Calculated properties

1. hexagonal Al$_{2}$Ni$_{3}$Sr (No. 191), Zn$_{\mathrm{Al}}$, 1 in 12: GGA-PBEsol substitution energy 0.60 eV
2. trigonal Pd$_{2}$LaBaSb$_{2}$ (No. 164), Bi$_{\mathrm{Sb}}$, 1 in 8: optB88-vdW (remark: doubtful) density of states within about 0.4 eV of the Fermi level 0.471 states/eV per atom